First-principles data

* boundary diffusion of Al in fcc Cu along the Σ11 (332)[1-10] symmetric tilt boundary: RPBE (remark: the same calculation in r2SCAN missed its lab check) migration barrier of the Al_Cu–V_Cu complex in the [1-10] direction 0.58 eV, migration barrier of the Al_Cu–V_Cu complex in the [11-3] direction 0.90 eV, activation energy for migration of the Al interstitial or interstitialcy along [1-10] 0.53 eV